DFT results

Crystal; Case; Method; Remark; ¹⁴N isotropic hyperfine coupling constant [MHz]; Nitrogen-14 anisotropic hyperfine parameter (A∥ − a)/2 [MHz]
2H-aluminum nitride; Mg atom occupying an Al lattice site paired with a Zr atom occupying an Al lattice site, charge +1, spin 1/2, about Cs symmetry, nucleus: N with 4 Al at 1.89 Å, 2.89 Å from the atom with the most spin, mean of 2 alike; r²SCAN on HSE06 geometries; in a test radical the isotropic part was over 25% off the all-electron value; 3.86; 3.65